crystal & space group & method & calculated energy gap [eV] & experimental value \\
\hline
ZnTe & F-43m & DFT-HSE06 & 2.3 & band gap = 2.26 eV (298 K) \\